With r2SCAN+D4, we obtain for As2SSe2 (space group C2/m) (at 2 GPa) a mean electron effective mass of 0.15 electron masses.
Calculations on orthorhombic perovskite bismuth indate (space group Pna2₁) (under uniaxial strain of +0.8% in the [010] direction) with GGA-PBEsol yield a mean electron effective mass of 0.93 electron masses.
Calculations on CS2 (space group Cmce) (at 4 GPa) with r2SCAN+D3(BJ) yield a mean electron effective mass of 0.90 electron masses.
With r²SCAN, we obtain for LuLaMgO₄ (space group Aem2) a mean electron effective mass of 1.24 electron masses.
With DFT-LDA, we obtain for Pb2GaNbO6 (space group Fm-3m) (remark: doubtful) a mean electron effective mass of 0.27 electron masses.
With rVV10, we obtain for C₂I₄O₂Pt₂ (space group C2/c) (under 4 GPa) a mean electron effective mass of 0.97 electron masses.
Calculations on AlAuS₂ (space group P4₂/m) with TASK yield a mean electron effective mass of 0.70 electron masses.
With GGA-PBEsol, we obtain for LiVSe2 (space group R3m) (+0.75% biaxial strain in the (0001) plane) (remark: doubtful) a mean electron effective mass of 1.08 electron masses.
Calculations on AlMoF₆ (space group Fm3̄m) with r²SCAN (remark: doubtful) yield a mean electron effective mass of 1.15 electron masses.
Calculations on Na2TlNbO4 (space group I-42m) (+2% biaxial strain in the (110) plane, other dimensions held) with mBJ yield a mean electron effective mass of 0.83 electron masses.
With r²SCAN, we obtain for TiHfCa₃O₇ (space group I4mm) (under 16 GPa) a mean electron effective mass of 0.65 electron masses.
Calculations on C₆H₈F₄Hg₂N₂ (space group P1̄) with r2SCAN+D4 (remark: doubtful) yield a mean electron effective mass of 1.35 electron masses.
With GGA-PBEsol, we obtain for InSiO₃ (space group P3̄1m) a mean electron effective mass of 0.31 electron masses.
With rev-vdW-DF2, we obtain for Ge₂Bi₂S₂Te₃ (space group R3m) (-1.6% isotropic strain within the (0001) plane) a mean electron effective mass of 0.23 electron masses.
Calculations on C₇H₈O₂Te (space group P1̄) (under 4 GPa) with rVV10 yield a mean electron effective mass of 1.49 electron masses.
Calculations on RbSeO₂F (space group P2₁/m) with TASK (remark: doubtful) yield a mean electron effective mass of 1.39 electron masses.